First-principles data

At the one-shot HSE06 on r2SCAN+rVV10 orbitals and geometries level, a free-standing (101) slab of tetragonal (P42/nmc) Hf0.5Zr0.5O2 with 6 cation layers (indexed on a 3.6 × 3.6 × 5.2 Å cell, Hf and Zr in alternate planes, with 2 H2O taken up on each face, doped with 1 Si for Hf per 45 Å² cell, dopants in the middle layers) (remark: not checked against measurements) shows an energy of solution of silicon from α-cristobalite, releasing monoclinic HfO2 of 1.133 eV per Si.

According to LDA on r2SCAN+rVV10 geometries, a slab model of the monoclinic ZrO2 (-111) surface (P21/c, free-standing, 6 cation layers) (with 2 H2O taken up on each face, doped with 1 Si for Zr per 44 Å² cell, dopants in the outermost cation layer) (remark: not checked against measurements; includes a lasting rearrangement of the host) has an energy of solution of silicon from α-cristobalite, releasing monoclinic ZrO2 of 0.284 eV per Si.